DFT results

Within PBEsol ΔSCF on r²SCAN+rVV10 geometries, a Co atom (in C11H10Co2O5; bonded to 5 C, and to 2 Co of the surface) of the adsorbed product of the step CCTBA → CO* + C11H10Co2O5* (CCTBA dissociates at its Co-C bond) on clean Co(0001) (at a coverage of 1.19/nm²) (remark: its lab check passed, but had no case like this; the product may have lower forms; less sure for a transition metal in a compound) is found to have a cobalt 2p3/2 core-electron binding energy shift (ΔCEBE) from the same level in the substrate of 0.78 eV.